Simulation summary

tetragonal polymorph of HfO₂ (P42/nmc) with 12.5% of its cation sites taken by Al and 6.25% by W, 0 GPa, Hf₂₆Al₄W₂O₆₄ quasirandom supercell, single configuration / r²SCAN+rVV10 (remark: the tetragonal cell is distorted, and is tetragonal only on average) / mean Born charge of aluminum: 3.26 e / mean Born charge of hafnium: 5.18 e / mean Born charge of tungsten: 6.41 e / mean Born charge of oxygen: -2.51 e